DFT results

| crystal | case | theory | remark | energy of the saddle point relative to the starting site, without zero-point energy [eV] |
|---|---|---|---|---|
| O diffusion into the Ni/Si-terminated NiSi(111) surface | axis convention b < a < c, θ(O) = 1.3 nm⁻², hop from the preferred site 0–2.15 Å deep to the preferred site 2.15–4.3 Å deep | rev-vdW-DF2 | not checked against measurements; a host atom moved far off its site; metastable, as a structure with a displaced host atom lies over 1 eV lower; the saddle leads to a state with a displaced host atom; not the effective barrier, as the route passes a lower minimum that would trap the atom | 0.45 |